Within r2SCAN, hexagonal ScPdGe (scandium palladium germanide) (P-62m, hexagonal) is found to have an average Bader charge of Sc of 1.60 e, an average Bader charge of Pd of -0.82 e and an average Bader charge of Ge of -0.78 e.

Within r²SCAN+rVV10, C10H12CoN6O6 (C2/c) is found to have an average Bader charge of Co of 1.45 e, an average Bader charge of C of 0.90 e, an average Bader charge of O of -1.26 e, an average Bader charge of N of -1.31 e and an average Bader charge of H of 0.41 e.

monoclinic Sr-Ag-Ga compound Sr3AgGa3 (C2/m, monoclinic) was studied in r2SCAN, where its average Bader charge of Sr equals 1.31 e, its average Bader charge of Ag equals -0.82 e and its average Bader charge of Ga equals -1.04 e.

Within r2SCAN, monoclinic Zr4CoNiAs2 (zirconium cobalt nickel arsenide) (Pm, monoclinic) is found to have an average Bader charge of Zr of 1.47 e, an average Bader charge of Co of -1.40 e, an average Bader charge of Ni of -1.39 e and an average Bader charge of As of -1.55 e.

Within r2SCAN, monoclinic AgRuF7 (silver ruthenium fluoride) (P21/c, monoclinic) is found to have an average Bader charge of Ag of 1.33 e, an average Bader charge of Ru of 2.53 e and an average Bader charge of F of -0.55 e.

Within r²SCAN+rVV10, Ba(H2S)(SH)2 (Pmc21) is found to have an average Bader charge of Ba of 1.53 e, an average Bader charge of H of 0.04 e and an average Bader charge of S of -0.56 e.

triclinic Ni9O10 (nickel oxide) (P-1, triclinic) was studied in r²SCAN+U, where its average Bader charge of Ni equals 1.33 e and its average Bader charge of O equals -1.20 e.

Within r²SCAN+rVV10, triclinic Ca-Bi compound CaBi3 (P-1, triclinic) is found to have an average Bader charge of Ca of 1.39 e and an average Bader charge of Bi of -0.46 e.

Within r2SCAN, ZnP2N4 (R-3) is found to have an average Bader charge of Zn of 1.24 e, an average Bader charge of P of 3.66 e and an average Bader charge of N of -2.14 e.

Within r2SCAN, tetragonal Hf2TiAgC (hafnium titanium silver carbide) (P4/mmm, tetragonal) is found to have an average Bader charge of Hf of 1.53 e, an average Bader charge of Ti of 1.33 e, an average Bader charge of Ag of -1.94 e and an average Bader charge of C of -2.46 e.

tetragonal Sr2Ni4Ga3Ge (strontium nickel gallium germanide) (P-4m2, tetragonal) was studied in r2SCAN, where its average Bader charge of Sr equals 1.36 e, its average Bader charge of Ni equals -0.53 e, its average Bader charge of Ga equals -0.09 e and its average Bader charge of Ge equals -0.33 e.

Within r2SCAN, AgNbF6 (P-31c) is found to have an average Bader charge of Ag of 0.88 e, an average Bader charge of Nb of 3.15 e and an average Bader charge of F of -0.67 e.

tetragonal Ti-Co-Ga compound Ti3Co2Ga (P4/mmm, tetragonal) was studied in r2SCAN, where its average Bader charge of Ti equals 1.21 e, its average Bader charge of Co equals -1.27 e and its average Bader charge of Ga equals -1.09 e.

monoclinic ditellurium bromide (Cm, monoclinic) was studied in r²SCAN+rVV10, where its average Bader charge of Te equals 0.25 e and its average Bader charge of Br equals -0.51 e.

Within r²SCAN+rVV10, MoTeSe (P-3m1) is found to have an average Bader charge of Mo of 0.87 e, an average Bader charge of Te of -0.32 e and an average Bader charge of Se of -0.55 e.

Within r2SCAN, hexagonal Sr-Ag compound SrAg2 (P6/mmm, hexagonal) is found to have an average Bader charge of Sr of 1.40 e and an average Bader charge of Ag of -0.70 e.

monoclinic Sc-Ir-Zn compound Sc8IrZn2 (C2/m, monoclinic) was studied in r2SCAN, where its average Bader charge of Sc equals 1.19 e, its average Bader charge of Ir equals -4.01 e and its average Bader charge of Zn equals -2.77 e.

monoclinic Sn6TeSe3S2 (C2/m, monoclinic) was studied in r²SCAN+rVV10, where its average Bader charge of Sn equals 0.91 e, its average Bader charge of Te equals -0.70 e, its average Bader charge of Se equals -0.89 e and its average Bader charge of S equals -1.03 e.

Within r²SCAN+rVV10, C8H12Cl3N5Os (C2/c) is found to have an average Bader charge of Os of 1.87 e, an average Bader charge of C of 0.23 e, an average Bader charge of N of -0.77 e, an average Bader charge of H of 0.16 e and an average Bader charge of Cl of -0.58 e.

Within r2SCAN, cubic Ba2B12H12 (Fm-3, cubic) is found to have an average Bader charge of Ba of 1.43 e, an average Bader charge of B of 0.46 e and an average Bader charge of H of -0.69 e.

Within r2SCAN, CaY2Ag (P4mm) is found to have an average Bader charge of Ca of 1.22 e and an average Bader charge of Ag of -1.76 e.

rhombohedral Ca2CeN2 (calcium cerium nitride) (R-3m, rhombohedral) was studied in r²SCAN+rVV10, where its average Bader charge of Ce equals 1.86 e and its average Bader charge of N equals -1.87 e.

Within r²SCAN+rVV10, orthorhombic CsPbBr2Cl (Cmcm, orthorhombic) is found to have an average Bader charge of Cs of 0.85 e, an average Bader charge of Pb of 1.25 e, an average Bader charge of Br of -0.68 e and an average Bader charge of Cl of -0.73 e.

rhombohedral K3La3ZrSe8 (potassium lanthanum zirconium selenide) (R-3m, rhombohedral) was studied in r²SCAN+rVV10, where its average Bader charge of K equals 0.81 e, its average Bader charge of La equals 1.85 e, its average Bader charge of Zr equals 2.10 e and its average Bader charge of Se equals -1.26 e.

Within r2SCAN, cubic Ni-Zn compound Ni3Zn (Pm-3m, cubic) is found to have an average Bader charge of Ni of -0.11 e and an average Bader charge of Zn of 0.32 e.

monoclinic Ag2PbPdBr8 (silver lead palladium bromide) (P2/m, monoclinic) was studied in r²SCAN+rVV10, where its average Bader charge of Ag equals 0.61 e, its average Bader charge of Pb equals 1.20 e, its average Bader charge of Pd equals 0.67 e and its average Bader charge of Br equals -0.39 e.

Within r²SCAN+rVV10, trigonal RhSeF (P3m1, trigonal) is found to have an average Bader charge of Rh of 0.61 e, an average Bader charge of Se of 0.11 e and an average Bader charge of F of -0.72 e.

monoclinic MgMnO2 (magnesium manganese oxide) (P21/m, monoclinic) was studied in r²SCAN+U, where its average Bader charge of Mg equals 1.75 e, its average Bader charge of Mn equals 1.47 e and its average Bader charge of O equals -1.61 e.

tetragonal iron disilicide was studied in r2SCAN, where its average Bader charge of Fe equals -0.55 e and its average Bader charge of Si equals 0.27 e.

Within r2SCAN, hexagonal Sr-Pd-Al compound SrPd3Al2 (P6/mmm, hexagonal) is found to have an average Bader charge of Sr of 1.39 e, an average Bader charge of Pd of -1.49 e and an average Bader charge of Al of 1.54 e.

Within r²SCAN+rVV10, monoclinic MoO2(OH)2·H2O (Pc, monoclinic) is found to have an average Bader charge of Mo of 2.86 e, an average Bader charge of O of -1.08 e and an average Bader charge of H of 0.64 e.

Within r2SCAN, monoclinic Cr4Mn2Al3C3 (chromium manganese aluminum carbide) (C2/c, monoclinic) is found to have an average Bader charge of Cr of 0.69 e, an average Bader charge of Mn of 0.37 e, an average Bader charge of Al of 0.31 e and an average Bader charge of C of -1.48 e.